formula & symmetry & method & result \\
\hline
Mg4RhIrSn2 & P-6m2 & DFT (r2SCAN) & principal component of the electric field gradient at the iridium site -4.96 ×10²¹ V/m²; EFG asymmetry parameter η at the Ir site 0.00; magnitude of the Ir quadrupole coupling constant 97.9 MHz; maximum iridium nuclear quadrupole resonance (NQR) frequency 48.9 MHz \\
IrLa$_{5}$S$_{4}$ & I4/m & r2SCAN+rVV10 & principal component of the electric field gradient at the iridium site -35.6 ×10²¹ V/m²; EFG asymmetry parameter η at the Ir site 0.00; magnitude of the Ir quadrupole coupling constant 702 MHz; maximum iridium nuclear quadrupole resonance (NQR) frequency 351 MHz \\
AlCoPt$_{2}$ & I4/mmm & DFT (r2SCAN) & principal component of the electric field gradient at the platinum site 15.2 ×10²¹ V/m²; EFG asymmetry parameter η at the Pt site 0.00 \\
TlHgCl3 & Pnma & r2SCAN+rVV10 & principal component of the electric field gradient at the mercury site -31.4 ×10²¹ V/m²; EFG asymmetry parameter η at the Hg site 0.32; magnitude of the Hg quadrupole coupling constant 294 MHz; maximum mercury nuclear quadrupole resonance (NQR) frequency 149 MHz \\